HSE run on HfZrO4 in Pc, Ag on Hf's site, polar orthorhombic phase, Hf and Zr in alternate (001) planes, charge -2, spin 1/2, about C1 symmetry finished: net unpaired spin on all silver atoms combined = 0.53 electrons, net unpaired spin on all hafnium atoms combined = 0.01 electrons, net unpaired spin on all oxygen atoms combined = 0.46 electrons, net unpaired spin on all zirconium atoms combined = 0.00 electrons
r²SCAN on HSE06 geometries run on MgO in Fm-3m, Ga on Mg's site next to a vacancy of O, charge 0, spin 1/2, about C4v symmetry, nucleus: O with 6 Mg at 2.10 to 2.12 Å, 3.5 Å from the atom with the most spin, mean of 4 alike finished: ¹⁷O quadrupolar coupling constant CQ = -0.38 MHz, spin density integrated over the atom's Voronoi cell = 0.006 electrons